First-principles data

Compound & Symmetry & Functional & Static dielectric constant \\
\hline
LiYbO$_{2}$ & No. 141 & r2SCAN and PBEsol+U & 22.9 \\